Simulation summary

[r2SCAN, without spin-orbit coupling, over all directions] MgHf7O6N6 in #205: conduction-band effective mass = 0.60 m_0
[HSE06 with spin-orbit coupling where it matters, over all directions] SnAs2O6 in P-31m: conduction-band effective mass = 0.35 m_0
[HSE06 with spin-orbit coupling where it matters, over all directions] SrBe3O4 in P-62c: conduction-band effective mass = 0.50 m_0
[r2SCAN+rVV10] CaDy2O4 in #227: conduction-band effective mass = 0.48 m_0
[r2SCAN+rVV10, without spin-orbit coupling, over all directions] CaMgS2 in #227: conduction-band effective mass = 0.50 m_0
[r2SCAN, without spin-orbit coupling, over all directions] Mg2C3 in #58: conduction-band effective mass = 0.56 m_0
[HSE06 with spin-orbit coupling where it matters, over all directions] SrSiO2(OH)2 in Fdd2: conduction-band effective mass = 0.44 m_0
[HSE06 with spin-orbit coupling where it matters, over all directions] BeGeN2 in #33: conduction-band effective mass = 0.38 m_0